When a (100) slab of BaFe2P2O7F2 [Pmmn] (terminated by a half layer of Fe, with 2 O beneath) is calculated with r²SCAN+U, the Δz of surface Fe (positive away from the slab center) is -0.56 angstrom.
When a dilute B_Si center in L21 MnCo2Si is calculated with r2SCAN (remark: with a chemical potential of -1.51 eV for the replaced atom), the solution energy referenced to the solute's elemental chemical potential is 1.06 eV.
We ran HSE06 on a (110) slab of TaTiCrO6 [P42nm] (terminated by 3 O, with Cr2Ti2Ta2O6 beneath, from the bulk band edges) and found that its ionisation energy is 8.22 eV.
When a (100) slab of SiN2 [Pa-3] (N-terminated, with Si beneath) is calculated with r2SCAN, the γ_surf is 2.50 J m⁻².
We ran r²SCAN with HSE06 band edges on a V_O center in Y2OS2 [P21/c] (in the growth regime where the defect forms most readily) (remark: further charges may be stable) and found that its energy of defect formation with the Fermi level at the gap centre is 0.61 eV.
We ran r2SCAN on the (101) surface of DyMn12 [I-4m2] (ending in Mn over DyMn2) and found that its electron work function is 3.79 eV.
We ran r²SCAN with HSE06 band edges on a N_O center in In2Sc4O9 [P-3c1] (Wyckoff position 6f (0.31, 0, 0.25), growth conditions most favorable for the defect) (remark: further charges may be stable) and found that its energy of defect formation with the Fermi level at the gap centre is 2.76 eV.
We ran r2SCAN on a (031) slab of V2AuS4 [Imm2] (S-terminated, with S and V beneath) and found that its electron work function is 5.70 eV.
We ran HSE06 on C12H12CaN2O8 [P21/c] and found that its theoretical electronic band gap of a single layer is 3.94 eV.
We ran r²SCAN with HSE06 band edges on a Li_Mg center in bridgmanite (magnesium metasilicate) [Pnma] (in the growth regime where the defect forms most readily) (remark: further charges may be stable) and found that its formation energy at the VBM for charge state +1 is 1.78 eV, its formation energy at the VBM for charge state 0 is 1.36 eV and its formation energy at the VBM for charge state -1 is 2.83 eV.
When a (11-20) slab of Sn6SiO8 [P63mc] (terminated by 2 Sn, with O beneath) is calculated with r2SCAN, the Δz of surface Sn (positive away from the slab center) is -0.10 angstrom.
When a (110) slab of Ga2BiS4 [P4/nnc] (terminated by a half layer of Bi, with S beneath) is calculated with r2SCAN, the occupied surface-state energy relative to the VBM is 0.19 eV, the depth of empty surface states below the conduction band minimum is 0.69 eV and the scalar surface stress ½ Tr f (positive if tensile) is 0.0 N/m.
When a N_Se center in PdGeSeS2 [C2/m] is calculated with r²SCAN+rVV10 with HSE06 band edges, the (0/+) thermodynamic transition level above the valence band edge is 0.07 eV, the (0/+) thermodynamic transition level below the conduction band edge is 1.97 eV, the (-/0) thermodynamic transition level above the valence band edge is 1.34 eV and the (-/0) thermodynamic transition level below the conduction band edge is 0.70 eV.
When a (111) slab of AlRhFeTi [F-43m] (Fe-terminated, with Al beneath, from the bulk band edges) is calculated with HSE06, the ionisation energy is 4.17 eV.
We ran r²SCAN with HSE06 band edges on a Tl_Pb center in tetragonal PTO [P4mm] (in the growth regime where the defect forms most readily) (remark: further charges may be stable) and found that its formation energy at the VBM for charge state +1 is 0.26 eV and its formation energy at the VBM for charge state -1 is 1.60 eV.
When P on Ge's site next to Sb on Ge's site in diamond-cubic Ge [Fd-3m] is calculated with HSE06, the metastable (+/2+) thermodynamic transition level above the valence band edge is 0.50 eV, the metastable (+/2+) thermodynamic transition level below the conduction band edge is 0.25 eV, the metastable (0/+) thermodynamic transition level above the valence band edge is 0.31 eV and the metastable (0/+) thermodynamic transition level below the conduction band edge is 0.43 eV.